interstitial N near the interface of SiO2 on Si3N4 (1.3 Å into the amorphous Si3N4 from interface 1, bonded to 1 N + 1 Si at charge +1, bonded to 1 N + 2 Si at charge -1) was studied in r²SCAN (remark: one site in one model; shallow levels aren't counted), where its stable charge state at the VBM of amorphous Si₃N₄ equals 1 e and its thermodynamically stable charge state for E_F at the a-Si₃N₄ CBM equals -1 e.

An F atom (bonded to S, and to Zr of the surface) of intact adsorbed SF6 on bare monoclinic ZrO2(-111) (coverage 0.75 per nm²) was studied in r²SCAN ΔSCF on r²SCAN+rVV10 geometries (remark: not checked against measurements; less sure, as electrons probably drifted into a level that the hole pulls down), where its F 1s core-level shift (CLS) from the line of F bound to S in gas-phase SF₆ equals -0.81 eV and its core-hole screening part of the F 1s CLS relative to F bonded to S in an isolated SF₆ molecule equals -1.63 eV.

the thermal ALD recipe for Cu on Cu(111) (Cu(acac)2 dose, purge, O₃ dose, purge) (doses: 10 Pa for 2 s then 100 Pa for 10 s, with 5 s purges, acac: acetylacetonate) was studied in a mean-field microkinetic model on optB88-vdW//rev-vdW-DF2 (worse than guessing on published processes) (remark: this model missed its lab check; the growth of metal is probably false, as such processes give oxides; the precursor already loosens a ligand as it lands; the model has no sink for the precursor's carbon, so any that stays limits growth; saturation is unsure, as dense layers rebuild the surface), where its lower limit of the ALD temperature window (scanned from 50 to 400 °C) equals 50 °C.

NH₃-assisted hydrolysis of the In–O bond in the In₂O₃ cluster model In(OH)₂(H₂O)-OIn(OH)₂(H₂O) in aqueous solution (microsolvated by 3 additional H2O, c(etchant) = 1 mol/L, bond hydrolysis) was studied in r²SCAN-D4/SMD//B3LYP-D4 (remark: this method missed its lab check; in ωB97M-V/SMD it lies below a neighboring minimum, so is no barrier from that side; includes the metal's uptake of water; the metal may hold too few waters; forms with a further bridge, which can be much lower, were left out), where its free energy change from the separate reactants to the In-O bond-breaking transition state at 25 °C equals -37.4 kJ/mol.

Within binary-encounter-Bethe (BEB) theory on G0W0 levels//ωB97X-D3(BJ), gaseous Ge(Me-amd)2 (name: bis(N,N'-dimethylacetamidinato)germanium) (remark: not checked against measurements) is found to have a 8 eV total electron ionisation (EI) cross-section of 0.332 Å², a 10 eV total electron ionisation (EI) cross-section of 1.76 Å², a 12 eV total electron ionisation (EI) cross-section of 3.64 Å², a 15 eV total electron ionisation (EI) cross-section of 7.27 Å², a 20 eV total electron ionisation (EI) cross-section of 15.3 Å² and a 30 eV total electron ionisation (EI) cross-section of 26.5 Å².

Within RPBE//r²SCAN+rVV10, the etch step Cl(g) → Cl (on its neighbour Si), with none of the surface's bonds parted (the first reaction of Cl• near the Si-Si back bond of (*Si)2(*SiCl)SiCl; doped with As; As in place of a subsurface Si, two bonds from the site) on Cl-terminated Si(100)-(2×1), one Cl per dimer atom (cell area 1.18 nm²) (remark: r2SCAN+rVV10 missed its lab check on barriers; a lower path may exist; another bond may react more easily; semilocal DFT tends to lower or remove radicals' barriers; the etchant has already bound at the start; the saddle may be that of another motion) is found to have an activation energy from the initial state of 0.01 eV.

The recoil ejection of W from the surface of clean W(110) surface after addition of 3.5 H/nm² (W kicked along the outward surface normal, bonded to the surface by 10 W-W and 1 W-H bonds, 1.06 Å beneath the topmost atom, 0.85 nm² supercell, T = 0 K) was studied in r²SCAN, where its average W-W bond length to the surface before the kick equals 2.89 angstrom, its pre-recoil W–H bond distance between the kicked species and the surface equals 2.04 angstrom, its q_Bader of the kicked W (before the kick) equals 0.07 e, its average net atomic charge (Bader) per H atom bonded to it before the recoil is applied equals -0.45 e and its average net atomic charge (Bader) per W atom bonded to it before the recoil is applied equals 0.05 e.

A substitutional Mg impurity at the In site paired with a P vacancy (Mg_In–V_P) in ZB indium phosphide (charge +1, spin 1/2, about C3v symmetry, nucleus: In with 3 P at 2.52 Å, with the most spin, mean of 3 alike) was studied in HSE (remark: this charge is never the stable one), where its net spin within the atom's Voronoi cell equals 0.198 electrons, its atomic s spin population ρ_s (PAW sphere) equals 0.012 electrons, its integrated p spin density inside the atomic PAW sphere equals 0.086 electrons and its d-orbital spin population in the atom's PAW sphere equals 0.004 electrons.

An O atom (bonded to 4 Zn; 3.06 Å from the defect) at an O vacancy with one H 4.0 Å away (charge -1; as H on metal; the missing O was bonded to 4 Zn; the metals nearest to the vacant site are In at 1.9 Å, Zn at 2.0 Å, Zn at 2.0 Å, Zn at 2.0 Å and In at 3.2 Å) in amorphous In-Zn mixed oxide with a molar In-to-Zn ratio of 1:5 was studied in LAK on r²SCAN geometries (remark: such values missed their lab check; a learned potential made the glass; it may ionize in a larger cell; metals trap two of the electrons, and in HSE06 such forms are almost never as stable as charge +1), where its C_Q(¹⁷O) equals -2.74 MHz.

Within PBEsol on r²SCAN+rVV10 geometries, (Ba, Zr) co-substituted perovskite SrTiO₃ (6 Ba on Sr sites and 6 Zr on Ti sites per 8 formula units) (single SQS, zero stress, space group Cm, pseudocubic a ≤ b ≤ c) (remark: not checked against measurements) is found to have an avg. O Born effective charge (BEC, aa component) of -2.98 e, an average Born effective charge of O along the b axis of -2.98 e and an average Born effective charge of O along the c axis of -2.84 e.

a shorted PbZr₀.₅Ti₀.₅O₃-based FeCAP (P4mm phase, (001) orientation) with V(001) electrodes (17 cation planes thick, ending in PbO, ordered alloy, bcc V strained to fit the film, single domain) was studied in RPBE on r²SCAN+rVV10 geometries (remark: the same calculation in HSE06 missed its lab check; the electrode is strained by up to 5.3%; an interface reacted), where its Φ_n (P pointing away from the interface) equals 0.78 eV, its φ_Bn at the interface where P points from the film into the electrode equals 0.42 eV, its p-type Schottky barrier with polarisation pointing away from the interface equals 1.71 eV and its p-type SBH (polarization into the interface) equals 2.07 eV.

an Rh atom dissolved interstitially in amorphous TiO₂ (q = +1, E_F = E_g/2 above the VBM, average of the lowest-energy sites of all cells) was studied in HSE06 on r²SCAN geometries (remark: not checked against measurements; a learned potential made the glass), where its solution energy relative to an isolated Rh atom equals -4.26 eV.

Within r²SCAN on HSE06 geometries, a substitutional La impurity at the Zr site paired with a substitutional W impurity at the Hf site (La_Zr–W_Hf) in HZO (HfZrO₄) (Pc) (polar orthorhombic phase, alternating Hf/Zr (001) layers, charge state 0, S = 1/2, approximately C1 symmetry) is found to have a net unpaired spin on all hafnium atoms combined of 0.01 electrons, a net unpaired spin on all lanthanum atoms combined of 0.00 electrons, a net unpaired spin on all oxygen atoms combined of 0.21 electrons, a net unpaired spin on all tungsten atoms combined of 0.73 electrons and a net unpaired spin on all zirconium atoms combined of 0.04 electrons.

A substitutional Si impurity at the Ga site paired with an As vacancy (Si_Ga–V_As) in zinc-blende gallium arsenide (F4̄3m) (charge +1, spin 1/2, about Cs symmetry, nucleus: As with 4 Ga at 2.44 to 2.50 Å, 6.13 Å from the atom with the most spin, mean of 2 alike) was studied in HSE (remark: this charge is never the stable one; the isotropic part lacks core polarization; in a test radical the isotropic part was over 25% off the all-electron value), where its Fermi contact hyperfine constant of ⁷⁵As equals 66.7 MHz and its ⁷⁵As anisotropic HFCC (A∥ − A_iso)/2 equals 10.9 MHz.

An In atom (bonded to 5 O and 1 H; to 6 O without the defect; 2.25 Å from the defect) at an O vacancy with one H 3.4 Å away (charge -1; as H on metal; the missing O was bonded to 3 In and 1 Ga; the metals nearest to the vacant site are Ga at 1.5 Å, Zn at 1.9 Å, Ga at 2.2 Å, Zn at 3.2 Å and Ga at 3.3 Å) in a-InGaZnO₄ was studied in r²SCAN (remark: not checked against measurements; a learned potential made the glass; metals trap two of the electrons, and in HSE06 such forms are almost never as stable as charge +1; without the cell's charged background, about 0.2 eV higher per unit of positive charge; with the core hole its sign may differ), where its initial-state In 1s core-level shift (CLS) from the mean In binding energy in the defect-free film equals 0.25 eV and its defect-induced initial-state shift in the In 1s binding energy of the same atom equals 0.37 eV.

Within rev-vdW-DF2, Al(CH₃)₃ on the Al/Rh-terminated (110) surface of RhAl at an initial PF₃ coverage of 3.0 nm⁻² (A = 1.01 nm²) (remark: a bond is so stretched that an adsorbate may be little more than its pieces; an adsorbed state may be short-lived) is found to have a shortest Al–Rh bond length between adsorbate and surface of 2.56 angstrom, a shortest adsorbate-surface Al-Al bond length of 3.01 angstrom, a shortest C–Rh bond length between adsorbate and surface of 2.21 angstrom and a longest Al-C bond length in the adsorbate of 1.99 angstrom.